DFT results

Calculations on an O atom (of a hydroxyl; neighbours In at 2.13 Å (which has 6 O), In at 2.18 Å (6 O), In at 2.25 Å (6 O); H at 0.975 Å; 0.98 Å from the defect) at interstitial H (charge +1; as a hydroxyl; nearest metals In at 2.4 Å, In at 2.5 Å, In at 2.6 Å, Ga at 3.1 Å and In at 3.1 Å) in a-In–Ga–Zn–O with cation ratio In:Ga:Zn = 3:1:1 with r2SCAN ΔSCF (remark: a learned potential made the glass; without the cell's charged background, about 0.2 eV higher per unit of positive charge) yield a core-level O 1s binding-energy shift (relative to its element's mean in the defect-free film) of 2.04 eV.
Calculations on an O atom (neighbours Ga at 1.83 Å (which has 4 O), Zn at 1.83 Å (3 O), Zn at 1.94 Å (4 O); 2.72 Å from the defect) at an O vacancy holding one H (charge -1; as H on metal; the missing O was bonded to 1 In, 1 Ga and 2 Zn; nearest metals Ga at 1.9 Å, Zn at 2.4 Å, Zn at 2.5 Å, In at 2.9 Å and Ga at 3.4 Å) in a-InGaZnO$_4$ (cooling rate 270 K/ps) with HSE06 ΔSCF on r2SCAN geometries (remark: not checked against measurements; a learned potential made the glass; it may ionize in a larger cell; metals trap two of the electrons, and in HSE06 such forms are almost never as stable as charge +1; without the cell's charged background, about 0.2 eV higher per unit of positive charge) yield a core-level O 1s binding-energy shift (relative to its element's mean in the defect-free film) of 0.44 eV.
With r2SCAN ΔSCF on r2SCAN+rVV10 geometries, we obtain for an O atom (in CH3O; bonded to C, and to 3 Ru of the surface) of reacted HCHO (turned into CH3O (with H from the slab, on Ru)) on (0001) surface of ruthenium with every fcc hollow occupied by one hydrogen atom (adsorbed at an areal density of 0.99/nm²) (remark: not checked against measurements; other products may be lower) a core-level O 1s binding-energy shift (relative to O bonded to C in gaseous HCHO, after adding the adsorbate-free surface's work function) of -3.06 eV, an initial-state part of the O 1s shift (relative to O bonded to C in gaseous HCHO, after adding the adsorbate-free surface's work function) of 1.64 eV and a final-state (screening) part of the O 1s shift (relative to O bonded to C in gaseous HCHO, after adding the adsorbate-free surface's work function) of -4.70 eV.
Calculations on the O atom (of those within 4 Å) whose 1s level changes most at an O vacancy (charge +2) in amorphous In-Ga-O with In:Ga = 1:5 with r2SCAN ΔSCF (remark: not checked against measurements; a learned potential made the glass; without the cell's charged background, about 0.2 eV higher per unit of positive charge; some sites aren't minima in HSE06; some sites include a lasting rearrangement of the glass) yield a core-level O 1s binding-energy shift (relative to its element's mean in the defect-free film, mean over 8 sites) of 0.29 eV, a core-level O 1s binding-energy shift (relative to its element's mean in the defect-free film, lowest of 8 sites) of -0.88 eV and a core-level O 1s binding-energy shift (relative to its element's mean in the defect-free film, highest of 8 sites) of 0.97 eV.